{"formula": "reaction of aqueous HF2⁻ with Si(SiH3)3-Br (a cluster model of Si after halogen etching) that breaks the Si-Br bond", "case": "6 further explicit waters, etchant at 1 mol/L, associative path", "xc": "r2SCAN-D4/SMD//B3LYP-D4", "remark": "this method missed its lab check", "G_rel of the reactant complex (RC) at 25 °C, with the infinitely separated reactants set to zero [kJ/mol]": 24.3, "G_rel of the 1st TS (forming Si–F bond, 25 °C, zero at separated reactants) [kJ/mol]": 27.8, "free energy of the adduct intermediate relative to the isolated reactants at 25 °C [kJ/mol]": -2.6, "Gibbs energy ΔG of the post-reactive complex relative to the reactants at infinite separation (25 °C) [kJ/mol]": -1.9}
{"formula": "B-O bond-breaking reaction in wet etching of borosilicate glass (modeled as a B(OH)2-OSi(OH)3 cluster) by aqueous OH⁻", "case": "no further explicit waters, etchant at 1 mol/L, associative path", "xc": "ωB97M-V/SMD//B3LYP-D4", "remark": "this method missed its lab check; with so few waters the separated reactants lie too high, so the etchant seems too reactive", "G_rel of the reactant complex (RC) at 25 °C, with the infinitely separated reactants set to zero [kJ/mol]": -69.0, "Gibbs free energy of the first transition state (B-O bond formation and H transfer) relative to the separated reactants at 25 °C [kJ/mol]": -26.8, "free energy of the adduct intermediate relative to the isolated reactants at 25 °C [kJ/mol]": -74.4, "ΔG of TS2 vs. separated reactants (B–O cleavage, 25 °C) [kJ/mol]": -21.0, "Gibbs energy ΔG of the post-reactive complex relative to the reactants at infinite separation (25 °C) [kJ/mol]": -65.5}
{"formula": "aqueous-phase scission of the silicon–oxygen bond in Si(OSiH3)(OH)2-OSiH3 (a molecular model for SiO2) by H3PO4", "case": "no further explicit waters, etchant at 1 mol/L, associative path", "xc": "LC-ωPBE-D3(BJ)/SMD//B3LYP-D4", "remark": "this method missed its lab check", "G_rel of the reactant complex (RC) at 25 °C, with the infinitely separated reactants set to zero [kJ/mol]": 14.9, "Gibbs free energy of the first transition state (Si-O bond formation and H transfer) relative to the separated reactants at 25 °C [kJ/mol]": 74.2, "free energy of the adduct intermediate relative to the isolated reactants at 25 °C [kJ/mol]": 60.3, "Gibbs energy ΔG of the post-reactive complex relative to the reactants at infinite separation (25 °C) [kJ/mol]": 23.9}
{"formula": "the aqueous cleavage of the Ti-O bond of TiF3-OSi(OH)3 (a cluster model of a silicate of Ti) by F⁻", "case": "3 further explicit waters, etchant at 1 mol/L, a path on which the metal first binds the new group", "xc": "LC-ωPBE-D3(BJ)/SMD//B3LYP-D4", "remark": "this method missed its lab check; includes the metal's uptake of water; the metal may hold too few waters; forms with a further bridge, which can be much lower, were left out", "G_rel of the reactant complex (RC) at 25 °C, with the infinitely separated reactants set to zero [kJ/mol]": -43.3, "Gibbs free energy of the first transition state (Ti-F bond formation and 2 H transfers) relative to the separated reactants at 25 °C [kJ/mol]": -3.7, "Gibbs free energy of the intermediate (bond intact, new non-water ligand on the metal) relative to the separated reactants at 25 °C [kJ/mol]": -42.9, "Gibbs energy ΔG of the post-reactive complex relative to the reactants at infinite separation (25 °C) [kJ/mol]": -47.6}
{"formula": "aqueous-phase oxidation of SiH(SiH3)2-SiH3 (a model cluster for silicon) by HO2⁻ at the Si-Si bond", "case": "no further explicit waters, etchant at 1 mol/L, multistep oxidation", "xc": "ωB97M-V/C-PCM//B3LYP-D4", "remark": "this method missed its lab check; with so few waters the separated reactants lie too high, so the etchant seems too reactive", "G_rel of the reactant complex (RC) at 25 °C, with the infinitely separated reactants set to zero [kJ/mol]": 28.8, "free energy of the adduct intermediate relative to the isolated reactants at 25 °C [kJ/mol]": -35.6, "free energy of the second transition state (formation of the Si-O bond with cleavage of the Si-Si and O-O bonds) with respect to the isolated reactants at 25 °C [kJ/mol]": -9.9, "Gibbs energy ΔG of the post-reactive complex relative to the reactants at infinite separation (25 °C) [kJ/mol]": -520.1}
{"formula": "aqueous oxidation of the Si-As bond of SiH2(OH)-AsH2 (a cluster model of arsenic-doped silicon) by H2O2 with F⁻", "case": "3 further explicit waters, etchant at 1 mol/L, its parts already together, multistep oxidation", "xc": "ωB97M-V/SMD//B3LYP-D4", "remark": "this method missed its lab check", "G_rel of the reactant complex (RC) at 25 °C, with the infinitely separated reactants set to zero [kJ/mol]": 12.7, "G_rel of the 1st TS (forming Si–F bond, 25 °C, zero at separated reactants) [kJ/mol]": 37.7, "Gibbs free energy of the first intermediate (adduct) relative to the separated reactants at 25 °C [kJ/mol]": 17.5, "ΔG of TS2 vs. separated reactants (Si–As cleavage, 25 °C) [kJ/mol]": 21.1, "ΔG(separated reactants → Int2) at 25 °C, with the bond cleaved and a new substituent on the central atom [kJ/mol]": 11.7, "Gibbs energy of the third transition state relative to the separated reactants (As-O forms, O-O breaks and 2 H transfers, 25 °C) [kJ/mol]": 71.4}
{"formula": "Si-O scission by HF with H3PO4 (aqueous, SiO2 modeled as the cluster Si(OSiH3)2(OH)-OH)", "case": "3 further explicit waters, etchant at 1 mol/L, its parts already together, associative path", "xc": "PBE0-D3(BJ)/SMD//B3LYP-D4", "remark": "this method missed its lab check", "G_rel of the reactant complex (RC) at 25 °C, with the infinitely separated reactants set to zero [kJ/mol]": 23.6, "Gibbs free energy of the first transition state (Si-F bond formation and H transfer) relative to the separated reactants at 25 °C [kJ/mol]": 60.0, "Gibbs free energy of the first intermediate (adduct) relative to the separated reactants at 25 °C [kJ/mol]": 36.4, "ΔG of the second intermediate vs. separated reactants (adduct, 25 °C) [kJ/mol]": 36.6, "ΔG(TS3, Si–O cleavage) vs. separated reactants at 25 °C [kJ/mol]": 51.7, "Gibbs energy ΔG of the post-reactive complex relative to the reactants at infinite separation (25 °C) [kJ/mol]": 3.8}
{"formula": "aqueous-phase scission of the hafnium–oxygen bond in Hf(OH)3-OHf(OH)3 (a molecular model for HfO2) by HF", "case": "4 further explicit waters, etchant at 1 mol/L, a path on which the metal first binds the new group", "xc": "PBE0-D3(BJ)/SMD//B3LYP-D4", "remark": "this method missed its lab check; includes the metal's uptake of water; the metal may hold too few waters; forms with a further bridge, which can be much lower, were left out", "G_rel of the reactant complex (RC) at 25 °C, with the infinitely separated reactants set to zero [kJ/mol]": -90.2, "G_rel of the 1st TS (forming Hf–F bond, 25 °C, zero at separated reactants) [kJ/mol]": -57.1, "free-energy difference at 25 °C (first intermediate, with the bond intact and a non-water entering group attached to the metal, minus separated reactants) [kJ/mol]": -129.0, "free energy of the second transition state (2 hydrogen transfers) with respect to the isolated reactants at 25 °C [kJ/mol]": -82.2, "Gibbs free energy of the second intermediate (bond intact, new non-water ligand on the metal) relative to the separated reactants at 25 °C [kJ/mol]": -82.7, "ΔG(TS3, Hf–O cleavage) vs. separated reactants at 25 °C [kJ/mol]": -80.6}
{"formula": "cleavage of the Si–O bond in the Hf silicate model cluster SiF3-OHf(OH)3 by aqueous HF in the presence of H3O⁺", "case": "3 further explicit waters, etchant at 1 mol/L, its parts already together, associative path", "xc": "ωB97M-V/SMD//B3LYP-D4", "remark": "this method missed its lab check; includes the metal's uptake of water; the metal may hold too few waters; forms with a further bridge, which can be much lower, were left out", "G_rel of the reactant complex (RC) at 25 °C, with the infinitely separated reactants set to zero [kJ/mol]": -84.1, "G_rel of the 1st TS (forming Si–F bond, 25 °C, zero at separated reactants) [kJ/mol]": -59.8, "Gibbs free energy of the first intermediate (adduct) relative to the separated reactants at 25 °C [kJ/mol]": -96.4, "free energy of the second transition state (2 hydrogen transfers) with respect to the isolated reactants at 25 °C [kJ/mol]": -59.3, "ΔG of the second intermediate vs. separated reactants (adduct, 25 °C) [kJ/mol]": -72.4, "G_rel of the 3rd TS (Si-O bond-forming step, T = 25 °C, zero at separated reactants) [kJ/mol]": -62.7}
{"formula": "the aqueous cleavage of the Ge-Si bond of GeH2(SiH3)-SiH3 (a cluster model of SiGe) by HF", "case": "no further explicit waters, etchant at 1 mol/L, direct path with no adduct", "xc": "PBE0-D3(BJ)/SMD//B3LYP-D4", "remark": "this method missed its lab check", "G_rel of the reactant complex (RC) at 25 °C, with the infinitely separated reactants set to zero [kJ/mol]": 20.3, "free energy of activation (ΔG‡) measured from the separate reactants for Ge-Si bond rupture accompanied by Ge-F bond formation and hydrogen transfer at 25 °C [kJ/mol]": 197.4, "Gibbs energy ΔG of the post-reactive complex relative to the reactants at infinite separation (25 °C) [kJ/mol]": 6.2}
{"formula": "Si–F bond cleavage in Si(OH)3-F via acid hydrolysis with H3O⁺ in water", "case": "6 further explicit waters, etchant at 1 mol/L, associative path", "xc": "LC-ωPBE-D3(BJ)/SMD//B3LYP-D4", "remark": "this method missed its lab check; probably too high, as the hydronium must stay beside the bond", "G_rel of the reactant complex (RC) at 25 °C, with the infinitely separated reactants set to zero [kJ/mol]": 20.9, "G_rel of the 1st TS (forming Si–O bond, 25 °C, zero at separated reactants) [kJ/mol]": 53.0, "Gibbs free energy of the first intermediate (adduct) relative to the separated reactants at 25 °C [kJ/mol]": 37.9, "ΔG of the second intermediate vs. separated reactants (adduct, 25 °C) [kJ/mol]": 54.2, "relative Gibbs energy of transition state 3 (Si-F cleavage and 2 H transfers, separated reactants = 0, 25 °C) [kJ/mol]": 76.7, "Gibbs energy ΔG of the post-reactive complex relative to the reactants at infinite separation (25 °C) [kJ/mol]": 48.0}
{"formula": "Si–Si bond oxidation by H2O2 in the presence of HF in water (SiH(OH)2-SiH3 cluster model of Si)", "case": "3 further explicit waters, etchant at 1 mol/L, its parts already together, multistep oxidation", "xc": "r2SCAN-D4/SMD//B3LYP-D4", "remark": "this method missed its lab check", "G_rel of the reactant complex (RC) at 25 °C, with the infinitely separated reactants set to zero [kJ/mol]": 9.4, "free energy of the adduct intermediate relative to the isolated reactants at 25 °C [kJ/mol]": 47.3, "Gibbs free energy change from the free reactants to the second transition state (Si–O bond forms as the Si–Si and O–O bonds break, with 2 hydrogen transfers) at 25 °C [kJ/mol]": 43.5, "Gibbs energy ΔG of the post-reactive complex relative to the reactants at infinite separation (25 °C) [kJ/mol]": -538.0}